Q: What does r2SCAN meta-GGA give for SiC (F-43m) (in hydrostatic tension)?
A: The hydrostatic tensile stress (at 12% mean linear strain) is 38.6 GPa, the hydrostatic tensile stress (at 14% mean linear strain) is 39.7 GPa, the hydrostatic tensile stress (at 16% mean linear strain) is 40.0 GPa, the hydrostatic tensile stress (at 18% mean linear strain) is 39.7 GPa and the hydrostatic tensile stress (at 20% mean linear strain) is 38.9 GPa.

Q: What does r2SCAN meta-GGA give for an As vacancy with added 2 F near the interface of Al2O3 on As-terminated In0.5Ga0.5As(001) (1.1 Å into the In0.5Ga0.5As from interface 1, the upper As-terminated (001) face of In0.5Ga0.5As against Al2O3) (remark: one site in one model; one charge is only metastable; the same calculation in HSE06 missed its lab check)?
A: The transition level above valence band of In0.5Ga0.5As (+1/0) is 0.73 eV, the transition level above valence band of In0.5Ga0.5As (+1/-1) is 0.64 eV and the transition level above valence band of In0.5Ga0.5As (0/-1) is 0.55 eV.